Computed values

| formula | case | theory | mean NN distance [Å] | shortest Sn–neighbor distance in the first coordination shell [Å] | maximum first-shell bond length around tin [Å] |
|---|---|---|---|---|---|
| cubic SnTe | (001)-plane biaxial strain: +2%, cell clamped out of plane | DFT (PBEsol) | 3.145 | 3.145 | 3.208 |